DFT results

According to LAK on r2SCAN geometries, an O atom (bonded to 1 Ga and 3 Zn; 2.99 Å from the defect) at an O vacancy holding one H (charge -1; as H on metal; the missing O was bonded to 1 In, 1 Ga and 2 Zn; nearest metals Ga at 1.5 Å, In at 1.9 Å, Zn at 2.2 Å, In at 3.0 Å and In at 3.6 Å) in amorphous indium gallium zinc oxide with an atomic ratio of In:Ga:Zn = 2:1:2 (remark: such values missed their lab check; a learned potential made the glass; metals trap two of the electrons, and in HSE06 such forms are almost never as stable as charge +1) has a ¹⁷O quadrupole coupling constant (C_Q) of -3.74 MHz.

At the r²SCAN level, an H atom (neighbours Ga at 1.56 Å (which has 3 O); nearest O at 2.71 and 2.82 Å) at an O vacancy holding one H (charge -1; as H on metal; the missing O was bonded to 1 Ga and 3 Zn; nearest metals Ga at 1.7 Å, Zn at 2.0 Å, Zn at 2.5 Å, Zn at 2.6 Å and Zn at 3.3 Å) in amorphous In-Ga-Zn oxide (In:Ga:Zn = 1:1:4) (remark: such values missed their lab check, which had only other elements; a learned potential made the glass; it may ionize in a larger cell; metals trap two of the electrons, and in HSE06 such forms are almost never as stable as charge +1; includes a lasting rearrangement of the glass) shows a C_Q (e²qQ/h) of ²H of 0.077 MHz and an asymmetry parameter η of the electric field gradient tensor of 0.09.

According to harmonic transition-state theory on rev-vdW-DF2, the reaction CH4* → CH3* + H* on Al-terminated γ-TiAl(110) (remark: this method missed its lab check on barriers; a lower minimum than the products' lies just after the saddle) has a log10 of the backward rate constant in site⁻¹ s⁻¹ at 300 °C and unit coverages of 0.6.

According to r2SCAN+rVV10, antipolar orthorhombic (Pbca) Hf0.5Zr0.5O2 with Ca on 3.12% of the cation sites and compensating vacancies on 1.56% of the O sites (clamped to the polar phase's (001) plane at 0% biaxial strain, in its own lowest orientation, one quasi-random Zr16Hf15CaO63 cell) has an average effective coordination number of O of 3.4 and an average first-shell bond length of O of 2.141 Å.